First-principles data

Nb2AuAl3 (#194), (10-10)-oriented surface / DFT-r2SCAN / E_vac − E_F: 4.18 eV
Mg5Pd3 (#140), (211)-oriented surface / r²SCAN+rVV10 / E_vac − E_F: 3.62 eV